ωB97M-V/SMD//B3LYP-D4 predicts that TS3 of aqueous Zr-O bond cleavage in Zr(OH)₂F-OZr(OH)₃ (a ZrO₂ cluster model) by H₂O₂ with its O-O bond intact (3 further explicit waters, etchant at 1 mol/L, a path on which the metal first binds the new group; at this point: H transfer) has a Zr–O(leaving group) Wiberg bond index of 0.87, a q_IAO(central Zr) of 1.69 e and a q_IAO(leaving O) of -0.82 e.
ωB97M-V/SMD//B3LYP-D4 gives the first transition state in the aqueous cleavage of the Zr-O bond of ZrF3-OSi(OH)3 (a cluster model of a silicate of Zr) by H3PO4 (3 further explicit waters, etchant at 1 mol/L, a path on which the metal first binds the new group; at this point: Zr-O forms) a Zr–O(leaving group) Wiberg bond index of 0.69, a q_IAO(central Zr) of 1.87 e, a q_IAO(leaving O) of -0.97 e and a Wiberg bond order (WBO) of the forming zirconium–oxygen bond of 0.08.
ωB97M-V/SMD//B3LYP-D4 gives the first transition state for cleavage of the Zr–O bond in the ZrO₂ cluster model Zr(OH)₃-OZr(OH)₃ by HF₂⁻ in aqueous solution (3 further explicit waters, etchant at 1 mol/L, a path on which the metal first binds the new group; at this point: Zr-F forms) a Zr–O(leaving group) Wiberg bond index of 0.55 and a Wiberg bond order (WBO) of the forming zirconium–fluorine bond of 0.06.
ωB97M-V/SMD//B3LYP-D4 predicts that the third transition state in the aqueous cleavage of the Zr-O bond of Zr(OH)3-OZr(OH)3 (a cluster model of ZrO2) by HF2⁻ (6 further explicit waters, etchant at 1 mol/L, a path on which the metal first binds the new group; at this point: Zr-O forms and Zr-O breaks) has a Zr–O(leaving group) Wiberg bond index of 0.08, a q_IAO(central Zr) of 1.81 e, a q_IAO(leaving O) of -0.86 e and a Wiberg bond order (WBO) of the forming zirconium–oxygen bond of 0.32.